DFT-PBE run on Na6Cl5I (space group Cmmm) (remark: doubtful) finished: hole effective mass (harmonic mean over directions) = 1.338 m_0
DFT (LDA) run on PbZnO2 (space group P4mm), under uniaxial strain of +2.4% in the [110] direction, other dimensions fixed (remark: doubtful) finished: hole effective mass (harmonic mean over directions) = 0.837 m_0
DFT-PBEsol run on La2Zr2O7 pyrochlore, -1.6% strain applied along the [001] axis finished: hole effective mass (harmonic mean over directions) = 0.805 m_0, ΔE vs. the undeformed cell = 2.548 meV atom⁻¹, uniaxial stress (tension positive) = -3.410 GPa
DFT (LDA) run on CdSnI4 (space group C2/m) finished: hole effective mass (harmonic mean over directions) = 0.828 m_0, modulus of rigidity (Hill average) = 8.53 GPa, Hill Young's modulus EH = 22.12 GPa